* amorphous InGaZnO4 of low density (4.75 g/cm³), O atom (bonded to 2 Ga and 1 Zn; 2.88 Å from the defect) at an O vacancy holding one H (charge +1; as H on metal; the missing O was bonded to 2 In and 1 Ga; nearest metals Ga at 1.9 Å, In at 2.4 Å, In at 2.9 Å, Zn at 3.3 Å and Zn at 4.0 Å): HSE06 on r2SCAN geometries (remark: such values missed their lab check; a learned potential made the glass) quadrupole coupling C_Q of ¹⁷O 4.72 MHz